DFT results

formula; symmetry; case; functional; remark; net μ_spin per cell [Bohr magnetons]; highest spin magnetic moment among all atomic sites [Bohr magnetons]
Ga6AlN7; Cm; v_{Ga}^{0} (site 3 of 6), 28-atom cell; DFT (LDA); -; 3; 0.692
AgCd2InSe4; I-42m; Zr_{In}, 1 in 4; DFT-r2SCAN; doubtful: the moment doesn't fit the electron count, so bands are partly filled on this k-mesh; 0.777; 0.377